First-principles data

[rev-vdW-DF2//r²SCAN+rVV10] TiN (100), bare, MoO2Cl2 adsorbed on a full inhibitor layer of octylphosphonic acid (bound by OctPO3H2 → PC8H18O3* + ½ H2; 5.0 per nm²), surface cell area 1.78 nm² (remark: not checked against measurements): molecular E_ads, negative for exothermic adsorption = -0.32 eV